Compound	System	Method	Remark	Et − Ev (+2/0), 4H-SiC [eV]	+2/0 ionization level below the CBM of 4H-SiC [eV]	Et − Ev (+2/0), a-SiO2 [eV]	E_CBM(a-SiO2) − ε(+2/0) [eV]
interstitially incorporated C close to where the SiO2 film meets the 4H-SiC(1-100) substrate	5.7 Å from interface 1 in the amorphous SiO2 layer, with 1 O and 1 Si nearest neighbors at charge +2 versus 1 O and 2 Si at charge -2	DFT-HSE06	one site in one model; includes a wider rearrangement of the stack; this method missed its lab check	0.42	2.72	2.72	4.75